* a-InGaZnO$_{4}$ model prepared by cooling at 3 K/ps, Zn atom (bonded to 5 O at 1.93 to 2.25 Å), defect-free, quenched sample 5: HSE06 on r2SCAN geometries (remark: such values missed their lab check; a learned potential made the glass) quadrupole coupling C_Q of ⁶⁷Zn -6.6 MHz